formula; functional; remark; vacuum work function of the separated metal slab [eV]; rigid work of separation [J/m2]
amorphous Al2O3 with a LuPd overlayer; r2SCAN; a learned potential made the glass; 3.05; 2.87